Simulation summary

Calculations on a C-on-B antisite defect in CaB2C2 (#140) with HSE yield a transition level ε(+/0) measured from the VBM of 0.97 eV and a transition level ε(+/0) measured down from the CBM of 0.03 eV.

With r²SCAN+rVV10, we obtain for the (010) surface of SrCa4Se5 (C2/m) (ending in SrCa4Se5 over SrCa4Se5) a calculated surface gap of 1.95 eV.